First-principles data

crystal; symmetry; functional; remark; ΔE_mix vs. P6/mmm LuYIr₆B₄ and P6/mmm LuYIr₆C₄ [meV atom⁻¹]
Ir₆YLuB₂C₂; P-6m2, hexagonal; SCAN; doubtful: it includes the strain energy of another functional's geometry; -8.972
Ir₆YLuBC₃; P-6m2, hexagonal; RPBE; doubtful: the cell and its end members may not have kept one structure; -4.416